DFT results

Within PET-MAD-S 1.6 (machine-learned potential), Ti2CSb in No. 194 is found to have a bulk modulus of 124 GPa.
In5Cl3I2 in No. 12 was studied in PET-OMat-S (machine-learned potential), where its bulk modulus equals 13 GPa.
Within HISS, TlLi2I3 in No. 115 is found to have a bulk modulus of 17 GPa.
Within r2SCAN, Sr2MgS2I2 in I4/mmm is found to have a bulk modulus of 37 GPa.
Within PET-MAD-S 1.6 (machine-learned potential), SnSi7C8 in No. 25 is found to have a bulk modulus of 199 GPa.
Within PET-OMAD-S (machine-learned potential), ZnSc2Mg in No. 225 is found to have a bulk modulus of 60 GPa.
Within SevenNet-l3i5 (machine-learned potential), Zn3NiFeV in No. 139 is found to have a bulk modulus of 141 GPa.
FeCa4O5 in No. 87 was studied in PBEsol, where its bulk modulus equals 126 GPa.
SrCa2Zn8Ga in R-3m was studied in r2SCAN, where its bulk modulus equals 59 GPa.
Within PBEsol, Ag5Cu3 in R3m is found to have a bulk modulus of 131 GPa.
Within PBEsol, CuNi5Se8 in F-43m is found to have a bulk modulus of 106 GPa.
Mg2BeSeS2 in No. 8 was studied in PET-OMAD-S (machine-learned potential), where its bulk modulus equals 59 GPa.
Ga6InAlTe6S2 in No. 8 was studied in PET-OMat-S+D3(BJ) (machine-learned potential), where its bulk modulus equals 28 GPa.
CdGePAs in I212121 was studied in PBEsol, where its bulk modulus equals 68 GPa.
Within PBEsol, Zn4Pt3Rh in No. 123 is found to have a bulk modulus of 205 GPa.
double perovskite PtCoLa2O6 was studied in PET-OMat-S (machine-learned potential), where its bulk modulus equals 151 GPa.
Within PBEsol, lead monoselenide (PbSe) in No. 194 is found to have a bulk modulus of 52 GPa. Experimentally, PbSe (clausthalite, Fm-3m) has a bulk modulus of 54 GPa.
Al4PAs2Sb in I-4 was studied in GFN1-xTB (tight binding), where its bulk modulus equals 70 GPa.
Within PET-OMat-S (machine-learned potential), CoRhCaP2 in No. 119 is found to have a bulk modulus of 112 GPa.
Within HSE06, Zn3Ni6V2Ta in No. 65 is found to have a bulk modulus of 184 GPa.
IrMgRbCl6 in No. 149 was studied in PBEsol, where its bulk modulus equals 20 GPa.
Within PET-MAD-S 1.6 (machine-learned potential), Sn3Pd2PtY3 in No. 189 is found to have a bulk modulus of 92 GPa.
Within MACE-MPA-0 (machine-learned potential), Zn9Zr2Y in No. 166 is found to have a bulk modulus of 81 GPa.
MgCuSb in P63mc was studied in PBEsol, where its bulk modulus equals 73 GPa.